crystal; system; theory; remark; result
non-crystalline InGaZnO4; "O atom (bonded to 2 In, 1 Ga and 1 Zn; 3.32 Å from the defect) at an O vacancy holding one H (charge -1; as H on metal; the missing O was bonded to 1 In, 1 Ga and 1 Zn; nearest metals In at 1.5 Å, Ga at 1.6 Å, Ga at 2.6 Å, Ga at 3.5 Å and Ga at 3.6 Å)"; HSE06 on r²SCAN geometries; "such values missed their lab check; a learned potential made the glass; the structure isn't a minimum in HSE06; metals trap two of the electrons, and in HSE06 such forms are almost never as stable as charge +1"; ¹⁷O quadrupole coupling constant (C_Q) 1.39 MHz
In-Ga-Zn oxide (amorphous, 4:2:3 metal atomic ratio); O atom (bonded to 2 In, 1 Ga and 1 Zn at 1.88 to 2.37 Å), defect-free quenched configuration #3; r²SCAN; "such values missed their lab check; a learned potential made the glass"; "¹⁷O quadrupole coupling constant (C_Q) -2.10 MHz; asymmetry η_Q of the quadrupole coupling tensor 0.68"
amorphous In-Ga-Zn oxide (In:Ga:Zn = 1:1:2); "O atom (bonded to 1 In and 2 Zn; 2.59 Å from the defect) at interstitial H (charge -1; as H on metal; nearest metals Zn at 1.7 Å, Zn at 1.9 Å, In at 2.2 Å, Zn at 2.7 Å and Ga at 3.5 Å)"; r²SCAN; "such values missed their lab check; a learned potential made the glass; usually not the lowest form at this charge; the sign means little, as η is near 1"; "¹⁷O quadrupole coupling constant (C_Q) 4.05 MHz; asymmetry η_Q of the quadrupole coupling tensor 0.93"
amorphous In-Ga-Zn oxide (In:Ga:Zn = 2:1:1); "O atom (bonded to 3 In and 1 Ga; 2.48 Å from the defect) at an O vacancy holding one H (charge -1; as H on metal; the missing O was bonded to 3 In and 1 Zn; nearest metals Ga at 1.6 Å, In at 1.7 Å, In at 2.4 Å, Zn at 3.0 Å and In at 3.6 Å)"; LAK on r²SCAN geometries; "such values missed their lab check; a learned potential made the glass; metals trap two of the electrons, and in HSE06 such forms are almost never as stable as charge +1"; ¹⁷O quadrupole coupling constant (C_Q) 3.31 MHz
amorphous In-Ga mixed oxide with a molar In-to-Ga ratio of 1:5; "O atom (bonded to 1 In and 2 Ga; 2.71 Å from the defect) at an O vacancy holding two H (charge 0; as two H on metals; the missing O was bonded to 1 In and 3 Ga; nearest metals Ga at 2.1 Å, Ga at 2.1 Å, In at 2.3 Å, Ga at 2.8 Å and In at 3.5 Å)"; HSE06 on r²SCAN geometries; "such values missed their lab check; a learned potential made the glass"; ¹⁷O quadrupole coupling constant (C_Q) 6.22 MHz
amorphous In-Ga-Zn oxide (In:Ga:Zn = 2:1:2); "O atom (bonded to 3 In; 3.44 Å from the defect) at interstitial H (charge +1; as a hydroxyl; nearest metals In at 2.5 Å, Zn at 2.7 Å, In at 2.8 Å, Ga at 2.9 Å and In at 3.1 Å)"; LAK on r²SCAN geometries; "such values missed their lab check; a learned potential made the glass"; ¹⁷O quadrupole coupling constant (C_Q) 3.70 MHz
In-Ga-Zn oxide (amorphous, 4:1:1 metal atomic ratio); O atom (bonded to 1 In, 1 Ga and 1 Zn at 1.84 to 2.15 Å), defect-free quenched configuration #4; HSE06 on r²SCAN geometries; "such values missed their lab check; a learned potential made the glass"; ¹⁷O quadrupole coupling constant (C_Q) 6.44 MHz
In-Ga-Zn oxide (amorphous, 1:4:1 metal atomic ratio); "O atom (bonded to 2 In and 2 Ga; 2.46 Å from the defect) at an O vacancy (charge 0; the missing O was bonded to 1 In and 2 Ga; nearest metals Ga at 1.3 Å, Ga at 1.7 Å, In at 2.5 Å, Ga at 3.1 Å and Ga at 3.4 Å)"; HSE06 on r²SCAN geometries; "such values missed their lab check; a learned potential made the glass"; ¹⁷O quadrupole coupling constant (C_Q) -2.68 MHz
In-Ga-Zn oxide (amorphous, 5:1:3 metal atomic ratio); "O atom (bonded to 2 In and 1 Ga; 2.85 Å from the defect) at an O vacancy (charge +2; the missing O was bonded to 2 In and 1 Zn; nearest metals Zn at 2.2 Å, In at 2.3 Å, In at 2.7 Å, Zn at 3.2 Å and In at 3.3 Å)"; LAK on r²SCAN geometries; "such values missed their lab check; a learned potential made the glass"; ¹⁷O quadrupole coupling constant (C_Q) 4.76 MHz
amorphous In-Ga-Zn oxide (In:Ga:Zn = 3:1:2); O atom (bonded to 2 In and 2 Zn at 1.91 to 2.29 Å), defect-free, quenched sample 4; LAK on r²SCAN geometries; "such values missed their lab check; a learned potential made the glass; the sign means little, as η is near 1"; ¹⁷O quadrupole coupling constant (C_Q) 1.75 MHz